PBEsol run on NiAl [Pm-3m], step along [011] on the Al-ended (100) surface, unreconstructed, one layer high, from the vicinal (6 -1 1) surface with terraces 12.2 Å wide, third lowest-energy edge termination in PBEsol at midway chemical potentials, whose least coordinated atom is Al with 4 neighbours, with 1 more Al atom per period than the crystal and its terraces would have finished: reduction in step energy per period due to relaxation = 137 meV, additional missing neighbours per period along the step compared with the terraces (within 2.98 Å) = 12, periodicity L along the step direction = 4.05 Å, height of the surface step = 2.86 Å
HISS run on β-Ga2O3, Mg incorporated on the Ga sublattice, on the Ga site with 6 O neighbours at a mean 2.00 Å, net spin 1 μB at charge 0 and 0 μB at charge -1 (remark: the host also self-traps holes; this level is far from its measurements; such values missed their lab check) finished: vertical optical emission energy, defect to valence band, charge -1 before capture = 0.06 eV, vertical absorption energy for exciting a valence band electron to the defect at charge 0 = 2.97 eV